Relaxed structures from a DFT study of the reaction Si-O + NH3 → Si-NH2 + H-O of one molecule with one Si-O bond in amorphous SiOₓ with x = 1.5 (modelled as Si44O66)

They can include metastable forms, forms that only their symmetry keeps from distorting, and reference structures, such as a clean host or a free molecule. Many lattices were held, and may come from another functional. Learned potentials proposed many of the starting structures, and made any amorphous part.

A cell of the film after the reaction (3 H, 1 N, 66 O and 44 Si atoms), relaxed in r2SCAN+rVV10:
114
Lattice="12.1691 0.0529 -0.1121 0.053 12.0625 -0.1557 -0.1116 -0.1557 11.8774" pbc="T T T"
Si 6.374 1.834 -0.06
Si 7.691 4.698 -0.082
O 2.292 6.159 0.001
O 0.687 0.756 0.224
O 2.826 11.271 0.279
Si 1.927 7.607 0.634
O 0.323 7.81 0.636
O 5.404 7.33 0.736
O 8.36 10.919 0.726
O 3.087 1.746 0.918
Si 11.325 6.797 0.93
Si 2.054 0.513 1.101
O 6.861 1.106 1.306
O 7.757 4.977 1.513
O 12.068 5.494 1.601
Si 7.814 11.99 1.798
O 10.338 7.547 1.97
O 2.488 7.698 2.154
Si 5.504 7.133 2.358
O 9.049 0.615 2.643
O 1.733 0.343 2.689
O 2.412 5.177 2.825
Si 7.496 5.973 2.794
O 6.852 11.137 2.77
H 6.473 3.389 3.042
Si 3.311 6.563 3.017
O 5.776 8.652 2.974
O 8.423 9.039 3.033
H 4.908 2.818 3.107
Si 0.778 5.164 3.051
Si 9.178 7.587 3.116
O 10.959 2.353 3.37
Si 6.973 9.657 3.416
N 5.575 3.476 3.5
Si 9.846 1.263 3.873
Si 12.117 3.324 4.029
O 0.501 6.473 3.978
O 7.518 5.104 4.192
Si 1.569 0.769 4.271
O 1.294 2.382 4.361
O 3.347 6.905 4.606
O 10.594 0.071 4.696
O 8.747 1.988 4.802
H 8.245 5.293 4.819
O 6.942 9.897 5.004
O 2.917 0.434 5.115
Si 5.5 3.631 5.201
Si 10.117 7.301 5.282
O 0.806 8.79 5.279
Si 0.265 7.25 5.37
Si 12.065 12.016 5.359
O 11.516 3.837 5.456
O 4.34 2.554 5.607
O 5.42 0.047 5.666
O 4.996 5.099 5.713
O 9.679 5.75 5.715
Si 4.157 1.007 5.989
Si 4.164 6.47 5.957
O 6.798 3.183 6.083
Si 6.26 10.818 6.158
Si 8.217 2.452 6.256
O 5.169 7.699 6.335
O 9.437 8.372 6.316
Si 0.537 9.946 6.401
Si 10.441 4.511 6.465
O 1.053 6.475 6.556
O 11.824 0.878 6.877
O 9.288 3.481 6.891
Si 5.096 9.099 7.244
O 1.913 10.218 7.223
O 8.159 1.196 7.266
O 11.602 9.459 7.373
O 9.319 10.801 7.362
Si 2.4 6.462 7.496
Si 9.988 9.323 7.53
Si 7.943 11.704 7.526
O 3.948 0.925 7.607
O 11.218 5.059 7.762
Si 2.966 9.399 8.168
O 2.947 3.291 8.273
O 2.402 7.865 8.378
Si 0.043 1.177 8.518
O 1.626 1.016 8.72
Si 3.065 1.728 8.698
O 11.757 2.736 8.72
Si 12.084 4.307 8.928
Si 2.231 4.641 8.944
O 7.695 8.047 9.102
Si 6.222 8.731 9.223
O 11.528 0.285 9.526
Si 9.264 8.274 9.467
O 3.04 10.163 9.612
O 9.93 6.836 9.759
Si 7.411 11.48 9.791
O 6.384 10.184 9.957
O 5.306 7.703 10.077
O 3.649 1.619 10.196
O 11.514 4.822 10.346
O 6.582 0.713 10.553
O 0.654 10.341 10.742
O 9.396 9.153 10.838
Si 11.938 11.742 10.835
Si 10.295 5.738 10.901
Si 3.292 5.201 10.981
O 6.555 5.529 11.024
Si 2.235 10.058 11.016
Si 5.244 6.49 11.143
O 9.038 4.753 11.155
Si 9.094 10.712 11.226
O 10.517 11.436 11.518
O 7.139 3.016 11.583
O 2.478 8.579 11.584
Si 3.992 2.205 11.678
O 3.752 3.811 11.727

A cell of the film with the gas or its products, at a minimum along the reaction's path (3 H, 1 N, 66 O and 44 Si atoms), relaxed in r2SCAN+rVV10:
114
Lattice="12.1691 0.0529 -0.1121 0.053 12.0625 -0.1557 -0.1116 -0.1557 11.8774" pbc="T T T"
Si 6.379 1.723 -0.074
Si 7.669 4.59 -0.118
O 2.243 6.048 0.057
O 0.683 0.657 0.175
O 2.784 11.114 0.291
O 3.101 1.627 0.61
O 5.504 7.347 0.713
Si 1.84 7.502 0.654
O 0.22 7.69 0.729
H 11.476 9.679 0.735
O 8.365 11.097 0.692
Si 11.24 6.6 0.944
Si 2.086 0.445 0.996
N 10.637 10.182 1.036
O 6.709 1.092 1.399
O 7.724 4.893 1.472
O 12.071 5.337 1.567
H 10.114 9.549 1.646
H 10.912 10.984 1.605
Si 7.73 12.003 1.841
O 10.163 7.175 2.022
O 2.437 7.663 2.156
Si 5.468 7.064 2.327
O 1.835 0.404 2.603
O 6.868 10.963 2.726
O 8.91 0.65 2.784
O 2.388 5.13 2.837
Si 7.274 5.64 2.855
Si 3.278 6.52 2.992
O 5.721 8.533 3.049
O 8.339 8.722 2.992
Si 0.753 5.115 3.053
Si 9.05 7.243 3.24
O 10.841 2.435 3.408
Si 6.972 9.506 3.421
Si 9.832 1.262 3.947
O 6.84 4.478 3.942
O 0.461 6.476 3.903
Si 12.067 3.331 4.047
Si 1.74 0.83 4.19
O 1.239 2.379 4.303
O 10.771 0.052 4.518
O 3.404 6.835 4.58
O 3.198 0.775 4.899
O 5.076 2.629 4.903
O 7.034 9.815 5
O 8.839 1.861 5.064
Si 6.022 3.919 5.239
O 0.759 8.756 5.233
Si 0.233 7.209 5.327
Si 10.079 7.165 5.366
Si 0.043 11.951 5.357
O 5.623 0.033 5.473
O 11.566 3.847 5.501
Si 4.568 1.251 5.619
O 5.121 5.153 5.798
O 9.663 5.662 5.91
Si 4.205 6.498 5.967
Si 6.367 10.824 6.106
O 7.074 3.365 6.341
O 5.157 7.772 6.304
O 9.468 8.336 6.33
Si 0.55 9.933 6.348
Si 8.377 2.414 6.515
O 1.096 6.449 6.47
Si 10.532 4.47 6.582
O 11.908 0.927 6.709
O 9.546 3.331 7.135
O 1.95 10.247 7.126
O 4.416 1.48 7.232
Si 5.135 9.157 7.243
O 11.638 9.462 7.346
O 9.36 10.777 7.361
O 8.136 1.178 7.511
Si 2.401 6.516 7.459
Si 10.026 9.3 7.535
Si 7.961 11.636 7.633
O 11.386 5.049 7.813
O 1.991 1.207 8.034
O 3.155 3.579 8.133
Si 2.971 9.449 8.126
Si 0.398 1.212 8.259
Si 3.36 1.99 8.345
O 2.369 7.934 8.291
O 12.054 2.684 8.693
Si 2.319 4.766 8.947
Si 0.056 4.217 9.082
O 7.731 7.996 9.095
Si 6.246 8.662 9.223
O 0.035 0.134 9.39
Si 9.307 8.2 9.465
O 2.949 10.143 9.608
O 9.958 6.734 9.713
O 3.765 1.718 9.891
Si 7.509 11.263 9.921
O 5.311 7.577 9.996
O 6.363 10.05 10.056
O 11.52 4.682 10.364
O 6.683 0.531 10.644
Si 12.044 11.729 10.627
O 0.569 10.197 10.811
Si 10.283 5.619 10.852
O 9.486 9.006 10.87
O 10.477 11.661 10.921
Si 3.302 5.189 11.017
O 6.512 5.415 11.009
Si 2.168 9.933 11.012
O 9.004 4.664 11.098
Si 5.258 6.446 11.148
Si 9.295 10.588 11.35
Si 4.042 2.151 11.453
O 2.373 8.431 11.536
O 7.158 2.899 11.562
O 3.78 3.749 11.641

A cell of the film with the gas or its products, at a minimum along the reaction's path (3 H, 1 N, 66 O and 44 Si atoms), relaxed in r2SCAN+rVV10:
114
Lattice="12.1691 0.0529 -0.1121 0.053 12.0625 -0.1557 -0.1116 -0.1557 11.8774" pbc="T T T"
Si 7.645 4.585 -0.117
O 0.699 0.716 0.122
O 2.233 6.063 0.058
O 2.76 11.128 0.301
O 3.097 1.625 0.655
O 5.508 7.327 0.713
Si 1.811 7.513 0.659
O 0.195 7.654 0.736
O 8.687 10.957 0.804
Si 2.046 0.45 1.012
Si 11.234 6.57 0.981
O 6.851 0.922 1.218
H 11.415 9.704 1.312
O 7.667 4.874 1.474
O 12.07 5.304 1.593
N 11.959 10.407 1.81
Si 7.859 11.913 1.805
O 10.151 7.113 2.057
O 2.412 7.666 2.163
Si 5.447 7.053 2.329
H 11.289 10.985 2.317
O 1.826 0.474 2.62
H 0.316 9.835 2.628
O 6.915 10.908 2.642
O 8.901 0.667 2.822
O 2.384 5.126 2.854
Si 7.245 5.615 2.872
Si 3.259 6.525 2.994
O 5.676 8.534 3.034
O 8.295 8.654 3.005
Si 0.751 5.106 3.079
Si 9.034 7.206 3.254
O 10.862 2.426 3.438
Si 6.954 9.475 3.389
O 6.781 4.444 3.943
O 0.457 6.475 3.921
Si 9.829 1.278 3.977
Si 12.065 3.339 4.095
Si 1.71 0.844 4.206
O 1.237 2.396 4.393
O 10.727 0.064 4.596
O 3.391 6.848 4.582
O 3.157 0.741 4.935
O 5.011 2.626 4.96
O 6.994 9.828 4.96
O 8.831 1.92 5.066
O 0.75 8.76 5.239
Si 5.976 3.911 5.257
Si 0.218 7.211 5.34
Si 10.057 7.168 5.373
Si 0.03 11.961 5.382
O 5.591 0.046 5.493
O 11.526 3.87 5.53
Si 4.511 1.24 5.663
O 5.093 5.156 5.813
O 9.624 5.681 5.947
Si 4.184 6.504 5.969
Si 6.338 10.816 6.077
O 5.152 7.77 6.305
O 9.448 8.354 6.327
O 7.037 3.367 6.359
Si 0.55 9.936 6.359
Si 8.356 2.441 6.521
O 1.079 6.461 6.493
Si 10.498 4.492 6.615
O 11.933 0.943 6.731
O 9.508 3.354 7.173
Si 5.124 9.152 7.241
O 1.944 10.233 7.15
O 4.334 1.431 7.278
O 11.632 9.457 7.348
O 9.352 10.776 7.401
O 8.129 1.175 7.49
Si 2.392 6.513 7.473
Si 10.025 9.293 7.537
Si 7.949 11.635 7.565
O 11.346 5.087 7.843
O 3.051 3.524 8.133
O 1.944 1.105 8.237
Si 2.969 9.441 8.151
Si 0.338 1.205 8.322
O 2.376 7.923 8.318
Si 3.302 1.95 8.412
O 12.044 2.721 8.678
Si 2.294 4.755 8.959
Si 0.03 4.247 9.099
O 7.736 8.046 9.147
Si 6.23 8.666 9.225
O 11.959 0.232 9.312
Si 9.32 8.24 9.49
O 2.987 10.13 9.631
O 9.956 6.79 9.803
Si 7.339 11.351 9.808
O 3.785 1.762 9.945
O 5.31 7.58 10.004
O 6.302 10.079 10.044
O 11.491 4.688 10.384
O 6.532 0.629 10.473
O 0.582 10.234 10.714
Si 12.009 11.73 10.672
O 9.487 9.157 10.836
Si 10.267 5.624 10.898
Si 3.286 5.187 11.031
O 6.481 5.389 10.992
Si 2.152 9.952 11.018
O 8.976 4.678 11.104
Si 5.242 6.436 11.147
O 10.47 11.609 11.099
Si 9.124 10.721 11.165
Si 4.024 2.171 11.516
O 2.336 8.447 11.545
O 7.173 2.883 11.553
O 3.769 3.769 11.703
Si 6.256 1.569 11.767

A cell of the film with the gas or its products, at a minimum along the reaction's path (3 H, 1 N, 66 O and 44 Si atoms), relaxed in r2SCAN+rVV10:
114
Lattice="12.1691 0.0529 -0.1121 0.053 12.0625 -0.1557 -0.1116 -0.1557 11.8774" pbc="T T T"
Si 6.393 1.674 -0.032
Si 7.682 4.558 -0.044
O 2.233 6.034 0.137
O 0.785 0.746 0.179
O 2.766 11.069 0.31
H 11.394 10.109 0.433
N 10.625 10.759 0.555
O 3.221 1.559 0.678
Si 1.787 7.489 0.711
O 5.519 7.321 0.791
O 0.172 7.674 0.785
O 8.049 10.741 0.846
Si 2.143 0.421 1.036
Si 11.191 6.59 0.982
O 6.676 0.968 1.421
O 7.753 4.901 1.533
H 10.531 11.052 1.521
O 12.024 5.312 1.585
Si 7.624 11.855 1.933
O 10.107 7.136 2.058
O 2.409 7.65 2.205
Si 5.447 7.029 2.403
O 1.892 0.356 2.639
O 8.902 0.493 2.746
O 2.356 5.097 2.849
Si 7.275 5.628 2.919
Si 3.243 6.487 3.026
O 6.768 10.959 2.961
Si 0.719 5.062 3.057
O 8.287 8.706 3.099
O 5.675 8.49 3.155
Si 9.029 7.244 3.296
O 10.81 2.345 3.39
Si 6.921 9.457 3.562
Si 9.806 1.158 3.92
O 0.427 6.408 3.933
Si 12.043 3.249 4.021
O 6.852 4.439 3.98
Si 1.764 0.772 4.226
O 1.218 2.307 4.3
O 10.765 -0.015 4.533
O 3.377 6.773 4.621
O 5.096 2.576 4.905
O 3.215 0.742 4.964
O 8.791 1.758 5.025
O 7.014 9.722 5.15
Si 6.026 3.874 5.264
O 0.769 8.687 5.284
Si 0.222 7.146 5.357
Si 10.077 7.118 5.413
Si 0.041 11.882 5.367
O 11.559 3.781 5.475
O 5.637 -0.021 5.576
Si 4.598 1.217 5.666
O 5.117 5.103 5.825
O 9.672 5.602 5.931
Si 4.186 6.44 6.005
Si 6.351 10.766 6.227
O 7.081 3.301 6.356
O 5.125 7.726 6.351
O 9.486 8.254 6.431
Si 0.549 9.876 6.383
Si 8.38 2.339 6.487
O 1.078 6.363 6.49
Si 10.545 4.398 6.575
O 11.927 0.856 6.725
O 9.562 3.241 7.093
O 1.956 10.232 7.133
O 4.519 1.517 7.277
Si 5.093 9.099 7.306
O 11.666 9.397 7.413
O 9.409 10.716 7.391
O 8.16 1.112 7.503
Si 2.37 6.474 7.488
Si 10.056 9.235 7.612
Si 8.033 11.585 7.682
O 2.043 1.557 7.759
O 11.405 4.947 7.817
Si 0.529 1.244 8.189
Si 2.936 9.412 8.155
Si 3.446 2.084 8.341
O 3.404 3.698 8.283
O 2.308 7.907 8.289
O 12.009 2.591 8.744
Si 2.338 4.761 9.01
O 7.703 7.886 9.019
Si 0.062 4.126 9.103
Si 6.252 8.604 9.247
O 0.628 0.113 9.322
Si 9.249 8.081 9.503
O 2.924 10.084 9.641
O 9.945 6.634 9.703
O 3.689 1.647 9.895
Si 7.597 11.243 9.967
O 5.338 7.563 10.096
O 6.483 10.004 10.053
O 11.534 4.631 10.382
O 10.64 0.346 10.462
Si 0.059 11.866 10.629
O 6.79 0.511 10.688
O 0.518 10.293 10.8
Si 10.289 5.556 10.88
O 9.245 8.763 10.995
Si 2.098 9.921 11.027
O 9.008 4.599 11.14
Si 3.283 5.182 11.084
O 6.504 5.361 11.081
Si 5.265 6.414 11.231
H 10.203 0.605 11.283
Si 4.051 2.109 11.441
O 3.764 3.703 11.631
O 2.26 8.416 11.554
Si 9.062 10.288 11.578
O 7.183 2.853 11.694

A cell of the film after the reaction (3 H, 1 N, 66 O and 44 Si atoms), relaxed in r2SCAN+rVV10:
114
Lattice="12.1691 0.0529 -0.1121 0.053 12.0625 -0.1557 -0.1116 -0.1557 11.8774" pbc="T T T"
Si 7.658 4.563 -0.065
Si 6.39 1.69 -0.025
O 2.223 6.066 0.093
N 10.819 11.058 0.126
O 0.712 0.697 0.282
O 2.813 11.124 0.297
H 11.275 10.212 0.483
O 3.143 1.619 0.734
Si 1.806 7.522 0.695
O 5.513 7.308 0.768
O 0.184 7.696 0.783
O 8.29 10.772 0.814
H 10.682 11.713 0.903
Si 11.225 6.593 0.985
Si 2.108 0.423 1.062
O 6.785 0.946 1.376
O 7.693 4.875 1.519
O 12.061 5.319 1.582
Si 7.75 11.853 1.887
O 10.124 7.117 2.058
O 2.409 7.647 2.203
Si 5.444 7.037 2.382
O 1.894 0.314 2.678
O 8.999 0.5 2.723
O 2.386 5.094 2.838
Si 7.247 5.61 2.911
O 6.866 10.935 2.868
Si 3.252 6.494 3.022
Si 0.751 5.062 3.054
O 5.677 8.512 3.101
O 8.298 8.66 3.083
Si 9.033 7.197 3.286
O 10.862 2.346 3.393
Si 6.944 9.446 3.509
Si 9.845 1.179 3.926
O 0.457 6.396 3.946
Si 12.084 3.257 4.025
O 6.786 4.428 3.967
Si 1.75 0.761 4.248
O 1.256 2.316 4.313
O 10.758 0.012 4.603
O 3.375 6.768 4.621
O 3.183 0.709 5.012
O 8.781 1.806 4.968
O 5.048 2.57 4.97
O 6.996 9.728 5.094
Si 5.992 3.869 5.276
O 0.764 8.694 5.255
Si 10.078 7.102 5.397
Si 0.226 7.151 5.356
Si 0.044 11.901 5.418
O 11.58 3.795 5.471
O 5.619 -0.017 5.561
Si 4.557 1.197 5.709
O 5.097 5.097 5.854
O 9.683 5.596 5.951
Si 4.169 6.436 6.013
Si 6.329 10.752 6.179
O 7.08 3.314 6.345
Si 8.377 2.35 6.444
O 5.12 7.715 6.351
O 9.459 8.258 6.381
Si 0.55 9.867 6.373
O 1.061 6.395 6.523
Si 10.558 4.385 6.575
O 11.939 0.853 6.788
O 9.571 3.22 7.072
O 1.95 10.182 7.147
O 4.441 1.435 7.325
Si 5.09 9.092 7.296
O 8.163 1.103 7.438
O 11.647 9.369 7.372
O 9.382 10.703 7.402
Si 2.364 6.456 7.513
Si 10.043 9.22 7.57
Si 7.999 11.583 7.609
O 11.4 4.904 7.838
O 2.006 1.218 8.099
O 3.218 3.557 8.222
Si 2.939 9.393 8.182
O 2.343 7.874 8.344
Si 0.423 1.096 8.358
Si 3.384 1.962 8.434
O 11.998 2.547 8.825
Si 2.303 4.704 9.009
Si 0.044 4.092 9.138
O 7.722 7.915 9.077
Si 6.254 8.613 9.24
O 0.146 -0.019 9.457
Si 9.288 8.113 9.484
O 2.937 10.106 9.641
O 9.966 6.67 9.739
Si 7.491 11.312 9.872
O 3.776 1.684 9.986
O 6.45 10.028 10.035
O 5.332 7.573 10.075
H 10.507 1.467 10.19
O 11.503 4.611 10.402
O 6.675 0.543 10.63
O 10.438 0.714 10.793
Si 11.897 11.824 10.785
Si 10.288 5.57 10.9
O 9.367 8.915 10.918
O 0.539 10.262 10.855
O 6.491 5.366 11.046
Si 2.108 9.964 11.037
Si 3.278 5.177 11.074
O 8.992 4.636 11.15
Si 5.25 6.416 11.202
Si 9.087 10.468 11.358
Si 4.042 2.139 11.544
O 7.177 2.859 11.637
O 2.323 8.458 11.583
O 3.776 3.741 11.707

A cell of the film after the reaction (3 H, 1 N, 66 O and 44 Si atoms), relaxed in r2SCAN+rVV10:
114
Lattice="12.0841 -0.2065 0.1246 -0.2069 12.0452 -0.0414 0.1246 -0.0413 11.9298" pbc="T T T"
Si 6.677 8.275 0.082
O 4.491 5.023 0.191
Si 9.607 11.097 0.506
Si 3.208 8.661 0.58
Si 4.373 3.48 0.654
O 10.545 3.789 0.921
O 2.837 3.281 1.142
Si 0.808 7.03 1.061
Si 8.776 8.207 1.069
O 1.462 5.56 1.219
O 9.214 9.76 1.325
O 1.878 8.202 1.397
O 10.008 0.274 1.556
Si 5.209 8.822 1.722
O 5.386 3.238 1.885
Si 1.857 4.222 2.046
O 11.632 6.979 2.176
O 5.657 10.28 2.328
Si 10.963 3.265 2.429
O 0.516 3.376 2.397
O 9.032 7.453 2.485
O 5.513 7.576 2.741
Si 10.118 1.145 2.91
O 3.603 11.702 3.213
Si 10.406 7.022 3.252
Si 5.809 3.481 3.448
O 8.644 1.44 3.504
Si 5.129 11.214 3.522
O 6.032 5.109 3.702
O 6.26 0.462 3.825
Si 5.254 6.534 3.937
O 10.909 0.286 4.037
O 3.656 6.269 4.018
Si 2.758 4.879 4.075
O 1.124 11.815 4.141
Si 7.207 1.77 4.168
Si 10.373 4.891 4.152
O 2.892 1.89 4.324
Si 2.834 0.281 4.395
O 10.802 8.113 4.394
Si 3.93 3.059 4.819
O 5.047 10.279 4.857
Si 11.796 11.791 5.042
O 11.715 5.022 5.074
O 9.209 4.555 5.279
O 5.752 7.255 5.283
Si 1.074 4.935 5.592
O 11.369 10.364 5.654
Si 10.837 8.84 5.845
O 3.203 11.878 5.819
O 0.125 1.025 6.151
Si 4.391 10.842 6.248
O 4.167 2.88 6.441
O 0.988 3.539 6.437
Si 7.399 2.233 6.498
O 1.473 6.176 6.536
Si 9.18 3.694 6.681
O 7.981 10.481 6.714
O 10.516 2.763 6.765
Si 6.149 7.361 6.835
O 11.871 8.038 6.849
O 7.662 7.91 6.944
Si 8.796 9.082 7.026
O 5.597 11.651 6.983
Si 12.004 2.214 7.058
O 8.02 0.958 7.355
O 6.125 5.862 7.424
Si 1.063 7.475 7.385
O 2.358 8.439 7.419
Si 7.111 11.577 7.546
Si 5.36 2.835 7.571
O 5.067 8.237 7.681
Si 3.747 9.211 7.723
O 9.18 4.608 8.039
O 0.23 2.166 8.498
Si 5.651 4.88 8.618
O 5.167 1.705 8.762
H 2.373 2.763 8.822
O 0.754 6.881 8.857
O 11.008 10.39 9.016
O 7.066 11.295 9.135
Si 9.684 9.392 9.151
O 3.607 9.927 9.171
O 6.959 4.538 9.53
Si 8.494 5.009 9.464
O 4.587 5.659 9.602
O 8.631 6.619 9.606
N 2.926 2.884 9.669
H 3.163 3.87 9.764
O 1.26 10.884 10.02
Si 11.948 1.447 10.137
Si 4.174 1.76 10.055
Si 9.949 7.384 10.237
Si 7.929 10.457 10.218
Si 11.8 11.182 10.205
Si 11.947 6.268 10.269
Si 2.849 10.797 10.308
O 3.648 0.264 10.366
O 10.586 2.224 10.604
O 11.79 4.653 10.553
H 1.769 2.506 10.787
O 9.2 4.372 10.765
O 6.895 9.367 10.831
O 0.927 2.106 11.148
Si 4.781 6.235 11.122
Si 10.604 3.726 11.228
O 6.274 6.838 11.324
O 4.856 2.408 11.384
O 0.58 7.155 11.429
O 3.694 7.397 11.442
O 8.528 11.426 11.393
O 11.111 10.751 11.629
O 3.089 10.017 11.707
O 9.85 7.481 11.875

A cell of the film with the gas or its products, at a minimum along the reaction's path (3 H, 1 N, 66 O and 44 Si atoms), relaxed in r2SCAN+rVV10:
114
Lattice="12.0841 -0.2065 0.1246 -0.2069 12.0452 -0.0414 0.1246 -0.0413 11.9298" pbc="T T T"
O 9.656 7.33 0.114
Si 6.658 8.328 0.183
O 4.661 4.843 0.281
Si 9.611 11.232 0.523
Si 4.098 3.359 0.587
Si 3.212 8.48 0.725
O 10.502 3.878 0.901
O 2.552 3.489 1.055
Si 8.778 8.276 1.103
Si 0.673 7.207 1.245
O 9.383 9.783 1.205
O 1.038 5.644 1.367
O 9.798 0.332 1.667
O 1.921 8.15 1.658
O 5.004 2.771 1.798
Si 5.182 8.743 1.849
Si 1.629 4.321 2.095
O 11.503 7.34 2.317
Si 10.827 3.326 2.426
O 5.493 10.239 2.442
O 0.371 3.358 2.466
O 8.889 7.671 2.616
O 5.556 7.566 2.939
Si 9.988 1.223 2.992
O 5.775 4.903 3.219
Si 5.531 3.266 3.277
Si 10.256 7.141 3.349
O 3.516 11.885 3.281
Si 4.974 11.243 3.579
O 8.561 1.529 3.683
O 6.27 0.336 3.894
O 3.569 6.29 3.94
Si 5.195 6.283 3.869
O 10.859 0.339 4.036
Si 2.58 4.973 4.088
Si 10.215 4.952 4.087
Si 7.044 1.757 4.206
O 1.056 11.77 4.185
Si 2.713 0.351 4.498
O 2.649 1.956 4.472
H 6.015 8.796 4.541
O 10.555 8.06 4.646
H 7.542 8.228 4.628
Si 3.732 3.142 4.806
O 4.775 10.324 4.91
O 11.537 5.119 5.038
Si 11.709 11.779 5.04
O 9.001 4.555 5.136
N 6.785 8.639 5.181
O 5.817 6.415 5.335
H 7.09 9.556 5.508
Si 0.866 4.987 5.607
O 11.246 10.367 5.639
O 3.308 -0.068 5.971
Si 10.766 8.874 6.027
O 12.13 0.761 6.304
O 0.781 3.505 6.265
O 10.312 2.662 6.432
O 4.072 3.2 6.403
Si 4.238 10.883 6.357
Si 7.16 2.232 6.539
Si 9.01 3.656 6.516
Si 6.318 7.302 6.659
O 1.121 6.048 6.783
Si 11.789 2.211 6.911
O 7.94 10.414 6.95
O 11.889 8.142 6.971
O 5.523 11.592 7.068
O 7.841 7.74 7.196
O 2.433 8.262 7.18
O 7.886 0.957 7.335
Si 8.817 9.03 7.304
O 5.12 8.218 7.362
Si 1.044 7.496 7.46
Si 5.123 2.94 7.631
O 6.287 5.951 7.638
Si 3.761 9.063 7.646
Si 7.034 11.575 7.65
O 9.21 4.559 7.859
O 11.912 2.083 8.509
O 4.454 1.847 8.662
Si 5.799 4.889 8.715
O 0.902 7.199 9.043
O 3.547 9.52 9.198
O 10.936 10.415 9.208
O 7.007 11.384 9.251
Si 8.695 4.755 9.391
Si 9.626 9.398 9.413
O 7.133 4.352 9.545
O 4.743 5.609 9.743
O 8.846 6.325 9.75
Si 0.439 1.675 9.755
O 2.054 1.909 9.824
Si 3.619 1.502 10.008
O 1.256 10.634 10.104
Si 11.918 11.222 10.236
O 3.729 -0.091 10.306
Si -0.003 6.719 10.293
Si 2.861 10.473 10.318
Si 7.835 10.52 10.345
O 9.618 3.859 10.392
Si 9.961 7.316 10.401
O 12.02 4.901 10.715
O 11.755 2.313 11.047
O 6.762 9.46 10.961
O 4.269 2.337 11.238
Si 10.997 3.735 11.244
Si 4.864 6.112 11.272
O 6.304 6.847 11.483
O 8.478 11.52 11.463
O 0.586 7.476 11.605
O 3.675 7.15 11.677
O 11.168 11.146 11.692
O 3.107 9.771 11.752

A cell of the film with the gas or its products, at a minimum along the reaction's path (3 H, 1 N, 66 O and 44 Si atoms), relaxed in r2SCAN+rVV10:
114
Lattice="12.0841 -0.2065 0.1246 -0.2069 12.0452 -0.0414 0.1246 -0.0413 11.9298" pbc="T T T"
Si 6.652 8.285 0.176
O 4.451 4.899 0.341
Si 9.473 11.249 0.507
Si 4.096 3.359 0.669
Si 3.194 8.547 0.749
O 10.509 3.943 0.932
Si 0.743 7.098 1.139
Si 8.781 8.343 1.068
O 2.578 3.29 1.226
O 1.233 5.557 1.171
O 9.248 9.882 1.357
O 9.639 0.446 1.56
O 1.917 8.091 1.649
Si 5.197 8.799 1.84
O 5.13 2.94 1.855
Si 1.661 4.303 2.102
O 11.543 7.06 2.211
O 0.345 3.449 2.532
Si 10.802 3.358 2.452
O 8.969 7.589 2.504
O 5.59 10.262 2.465
Si 9.947 1.232 2.936
O 5.535 7.588 2.893
Si 10.32 7.084 3.274
O 3.546 11.75 3.324
Si 5.583 3.361 3.387
O 5.844 5.001 3.523
Si 5.047 11.216 3.632
O 8.577 1.54 3.745
O 10.836 0.252 3.887
O 6.253 0.398 3.914
Si 5.202 6.439 3.971
Si 2.579 4.991 4.102
Si 10.174 4.958 4.136
O 3.589 6.308 4.098
O 1.042 11.784 4.128
H 7.965 8.389 4.223
Si 7.061 1.785 4.278
H 8.297 9.99 4.276
O 10.731 8.124 4.446
Si 2.723 0.279 4.488
O 2.727 1.887 4.475
Si 3.718 3.139 4.824
N 7.858 9.227 4.798
H 6.857 9.438 4.844
O 4.971 10.296 4.99
Si 11.681 11.791 4.959
O 11.5 5.121 5.08
O 8.954 4.611 5.196
O 5.833 6.97 5.354
Si 0.855 5.01 5.601
O 11.241 10.396 5.618
Si 10.718 8.879 5.89
O 3.057 11.836 5.911
O 12.058 0.84 6.169
O 0.755 3.554 6.317
O 3.996 3.229 6.44
Si 4.282 10.863 6.382
O 10.266 2.721 6.487
Si 7.108 2.301 6.616
Si 8.966 3.714 6.578
O 1.187 6.149 6.68
Si 8.586 9.193 6.801
O 7.865 10.691 6.821
Si 11.754 2.238 6.903
Si 6.095 7.233 6.927
O 11.733 8.115 6.929
O 7.49 8.007 7.124
O 5.432 11.752 7.103
O 2.262 8.478 7.158
Si 0.955 7.562 7.399
O 7.777 1.12 7.577
O 6.219 5.789 7.614
O 4.87 8.046 7.617
Si 5.027 2.918 7.673
Si 3.642 9.11 7.721
Si 6.947 11.69 7.691
O 9.161 4.616 7.922
O 11.909 2.027 8.488
O 4.344 1.846 8.708
Si 5.728 4.805 8.808
O 0.854 7.188 8.966
Si 9.521 9.433 9.049
O 10.844 10.488 9.111
O 3.415 9.596 9.249
O 6.848 11.303 9.248
Si 8.643 4.798 9.457
O 7.088 4.351 9.607
Si 0.375 1.681 9.785
O 4.724 5.631 9.791
O 8.768 6.371 9.805
O 1.984 1.963 9.931
Si 3.546 1.538 10.089
O 1.13 10.653 10.14
Si 9.922 7.459 10.238
Si 7.783 10.408 10.231
Si 11.782 11.229 10.218
Si 12.016 6.549 10.347
O 3.614 -0.048 10.399
Si 2.727 10.527 10.382
O 9.531 3.887 10.464
O 11.922 4.938 10.663
O 6.758 9.29 10.846
O 11.667 2.346 11.042
O 4.279 2.364 11.292
Si 10.941 3.777 11.261
Si 4.812 6.139 11.325
O 8.359 11.395 11.405
O 0.612 7.448 11.529
O 6.293 6.755 11.599
O 3.696 7.271 11.645
O 11.022 11.115 11.668
O 2.992 9.837 11.816
O 9.855 7.611 11.888
